At the DFT-HSE06 level, ThZrO4 [P21/m] shows a volume of 12.4 Å³ per atom.

According to DFT-r2SCAN, CdThF6 [P21/m] has a volume of 13.1 Å³ per atom.